At the DFT-PBEsol level, BiFeAl₂O₆ (#146) (remark: not the ground state) shows a largest on-site spin moment of 3.869 μ_B.

At the BEEF-vdW level, Mg₂VI₆ (#2) shows a largest on-site spin moment of 2.680 μ_B.

At the DFT-r2SCAN level, a S substitutional on N in KDP-type H₆AsNO₄ (1 in every 4 substituted) (remark: doubtful: the cell's symmetry or starting geometry may have kept it from a lower structure) shows a largest on-site spin moment of 0.163 μ_B.

At the BLYP level, BaPbFeNbO₆ (#216) shows a largest on-site spin moment of 3.812 μ_B.